DFT results

| Compound | System | Method | Remark | Weakest principal silicon-29 hyperfine coupling [MHz] | ²⁹Si principal hyperfine coupling constant (intermediate in magnitude) [MHz] | Largest-magnitude principal value of the ²⁹Si hyperfine tensor [MHz] |
|---|---|---|---|---|---|---|
| 4H-silicon carbide | V_Si–C_Si, 4H polytype, charge -2, spin 1, on the hexagonal site of Si and the quasi-cubic site of Si, about C1 symmetry, nucleus: Si with 4 C at 1.82 to 1.91 Å, 3.78 Å from the atom with the most spin | HSE06 | the isotropic part lacks core polarization | 14.2 | 14.9 | 15.6 |